First-principles data

- Fe4CoPd2Ni in I4/mmm, No. 139, biaxial ε_∥ = +1.2%, (001) plane: EAM (force field) E_strained − E_unstrained 1.160 meV/atom, average in-plane stress (tensile positive) 1.163 GPa
- Pb7Bi2 in P-31m, No. 162, biaxial ε_∥ = -0.8%, (0001) plane: r²SCAN+SOC (remark: doubtful: the k-mesh, or the interpolation on it, may be too coarse) electronic density of states near the Fermi level (within about 0.2 eV) 0.644 states/eV per atom, E_strained − E_unstrained 0.770 meV/atom, average in-plane stress (tensile positive) -0.496 GPa
- Ag2HgSiS4 in Pmn2_1, No. 31: PBE0 calculated lowest direct band-gap energy E_dir 2.418 eV, optical transition energy (median) 7.428 eV
- Sc5Hf3O8 in R-3m: SevenNet-l3i5 (machine-learned potential) isotropic shear modulus μ (Hill approximation) 46.70 GPa, Hill-averaged Young's modulus 127.9 GPa, elastic stiffness constant C11 224.9 GPa, elastic stiffness constant C12 128.0 GPa, elastic stiffness constant C13 144.0 GPa, elastic stiffness constant C33 194.3 GPa
- Li3BiS4 in I4/mmm, No. 139: GGA-PBEsol cell volume per atom 18 Å³ per atom
- PtMoO4 in P2/c: GGA-PBEsol electronic density of states near the Fermi level (within about 0.4 eV) 0.385 states/eV per atom
- C20H20AsF6O4S12 in P-1, at 3 GPa: r²SCAN+D3(BJ) (remark: without LO-TO splitting) top zone-centre optical mode 3201 cm⁻¹
- NbReSe4, nanosheet: GGA-PBEsol calculated lowest direct band-gap energy E_dir 1.338 eV
- GaBr2I in C2/m: r²SCAN+D3(BJ) formation energy per atom -1.0 eV atom⁻¹
- InAlS2Se in Cmc2_1, No. 36, biaxial ε_∥ = +3%, (010) plane: HSE06+D3 calculated lowest direct band-gap energy E_dir 2.436 eV, E_strained − E_unstrained 15.83 meV/atom, average in-plane stress (tensile positive) 3.502 GPa
- Ru7RhNi2 in P3m1, No. 156: HSE calculated band gap 0.0 eV
- Fe2P in I4/mcm: SCAN+rVV10 formation energy per atom -0.2 eV atom⁻¹ [observed: Fe2P (P-62m): formation enthalpy -161 kJ/mol (298 K)]
- NaHTe in P2_1/m, No. 11: DD-PBE0 calculated lowest direct band-gap energy E_dir 3.335 eV
- MnFeSi in Cm, No. 8: r²SCAN net magnetic moment μ 0.0 μB per atom
- CrNiGe in P6_3/mmc, No. 194: DFT-LDA (remark: not the ground state) net magnetic moment μ 0.6 μB per atom
- HfWN2 in P-6, No. 174, biaxial ε_∥ = +1.6%, (10-10) plane: r²SCAN cell volume per atom 12 Å³ per atom
- Ba2ZrPdO6 in Fm-3m, No. 225: r²SCAN (remark: doubtful) conduction-band effective mass 0.38 m_0
- SrPtAu4 in P-6m2, No. 187, in the SrPtCu4 lattice: GGA-PBEsol mean distance to the closest neighbouring atom 2.611 angstrom, mean radius of the first coordination shell around the gold site 2.561 angstrom
- Al2Ga2S5Se in C2, No. 5, biaxial ε_∥ = +0.75%, (001) plane: HSE cell volume per atom 18 Å³ per atom
- SeS in P1, No. 1, biaxial ε_∥ = +3%, (001) plane: rev-vdW-DF2 (remark: doubtful: it relaxed to a cell whose proportions differ from the given one's by over 8%) directional harmonic mean hole mass ⟨1/m_h*⟩⁻¹ 0.462 m_0, E_strained − E_unstrained 2.362 meV/atom, average in-plane stress (tensile positive) 0.563 GPa
- SnMg7S6Se2 in P3m1, No. 156: r²SCAN+rVV10 directional harmonic mean hole mass ⟨1/m_h*⟩⁻¹ 3.618 m_0
- TiMo5Ir2 in P-4m2, No. 115: MS2 electronic density of states near the Fermi level (within about 0.2 eV) 0.968 states/eV per atom
- LuScCu2O2Se2 in P4mm: HSE (remark: doubtful) directional harmonic mean hole mass ⟨1/m_h*⟩⁻¹ 0.530 m_0
- PuOF in P4/nmm, No. 129: GGA-PBEsol (remark: doubtful) calculated band gap 0.0 eV